Calculated properties

With DFT (r2SCAN), we obtain for F at the Σ9 (221)[1-10] symmetric tilt grain boundary in fcc Ir (most stable site, one solute atom per 0.89 nm²) a shortest F-Ir distance from the solute of 2.01 angstrom, a Bader partial charge of the F impurity atom of -0.66 e and a site volume of the F solute from Voronoi tessellation of 15.9 Å³. With DFT (r2SCAN), we obtain for F at the Ir/TiN coincidence phase boundary with (111) planes facing each other and N-terminated TiN (most energetically favourable site, 1 impurity atom per 1.02 nm², cell matching 16:13, misorientation 13.9°, strain on TiN 0.8%/0.8%) (remark: an idealized interface, with no sites tried inside the TiN) a shortest F-Ir distance from the solute of 1.95 angstrom, a shortest F-N distance from the solute of 2.31 angstrom, a Bader partial charge of the F impurity atom of -0.63 e and a site volume of the F solute from Voronoi tessellation of 19.9 Å³.